DFT results

At the GGA-PBE level, LaLuGa2O6 (lanthanum lutetium gallium oxide) (space group P4/mmm, no. 123) shows an E_form of -2.47 eV/atom.
At the GGA-PBE level, Mg2YNi9 (space group R-3m) shows an E_form of -0.28 eV/atom.
At the DFT-LDA level, wurtzite ZnSe (space group P63mc, no. 186) shows an E_form of -0.65 eV/atom. Measurements on ZnSe (F-43m) find a formation enthalpy of -163.2 kJ/mol (298 K).
According to r²SCAN, CuZnO2 (copper zinc oxide) (space group F-43m, no. 216) (remark: doubtful: it includes the strain energy of another functional's geometry) has an E_form of -1.06 eV/atom.
According to GGA-PBE, Cs2SiSe4 (space group C2/m) has an E_form of -1.02 eV/atom.
At the GGA-PBE level, CaMnO2 (calcium manganese oxide) (space group R-3m, no. 166) (remark: not the ground state) shows an E_form of -2.10 eV/atom.
According to PET-OMat-S (machine-learned potential), Si3P4 (space group P31c, no. 159) has an E_form of -0.02 eV/atom.
At the r²SCAN level, AlGa3AsP3 (space group R3m) shows an E_form of -0.55 eV/atom.
According to TPSS, ZrNbO4 (zirconium niobium oxide) (space group P21, no. 4) (remark: doubtful: it includes the strain energy of another functional's geometry) has an E_form of -2.99 eV/atom.
According to SevenNet-0 (machine-learned potential), PtAgCu2 intermetallic (space group P2/m, no. 10) has an E_form of -0.01 eV/atom.
According to r²SCAN, Sr3ZrRuO7 (space group I4mm) (remark: doubtful: it includes the strain energy of another functional's geometry) has an E_form of -2.82 eV/atom.
According to GGA-PBEsol, ordered CdS0.8Se0.2 (space group R3m, no. 160) has an E_form of -0.60 eV/atom.
According to PET-OMat-S (machine-learned potential), MnFePd2 intermetallic (space group I-4m2, no. 119) (remark: not the ground state) has an E_form of -0.08 eV/atom.
According to GGA-PBE, Al2InP2As (space group Imm2, no. 44) (remark: doubtful: it includes the strain energy of another functional's geometry) has an E_form of -0.46 eV/atom.
At the RPBE level, rock-salt NaF (space group Fm-3m) shows an E_form of -2.65 eV/atom. In the lab, NaF (Fm-3m) shows a formation enthalpy of -569 kJ/mol, or -2.95 eV/atom (298 K).
According to AM05, MnFeCo2Ni4 intermetallic (space group Pmm2, no. 25) (remark: doubtful: it includes the strain energy of another functional's geometry) has an E_form of -0.03 eV/atom.
At the GGA-PBEsol level, ordered Hf1.5Ti1.5C2 (space group P3m1, no. 156) shows an E_form of -0.76 eV/atom.
According to GGA-PBE, ordered InP0.6Sb0.4 (space group Cm, no. 8) (remark: doubtful: it includes the strain energy of another functional's geometry) has an E_form of -0.15 eV/atom.
According to SevenNet-l3i5 (machine-learned potential), Y3CH5 (space group P-62m, no. 189) has an E_form of -0.26 eV/atom.
According to optB86b-vdW, MgTaNbO6 (magnesium tantalum niobium oxide) (space group P-421m, no. 113) (remark: doubtful: it includes the strain energy of another functional's geometry) has an E_form of -2.96 eV/atom.
At the PET-MAD-S 1.6 (machine-learned potential) level, zinc-blende BP (space group F-43m) shows an E_form of -0.50 eV/atom. As measured, it has a formation enthalpy of -115.5 kJ/mol (cubic, 298 K).
According to PET-OMat-S (machine-learned potential), ordered W0.25Mo0.75Ru3 (space group Pmm2, no. 25) has an E_form of -0.06 eV/atom.
According to GGA-PBE, Ni3Fe (space group P2/m) (remark: doubtful: it includes the strain energy of another functional's geometry) has an E_form of -0.03 eV/atom.
At the GGA-PBEsol level, Mn3GaN (space group Pm-3m) (spins ferromagnetic) shows an E_form of -0.43 eV/atom.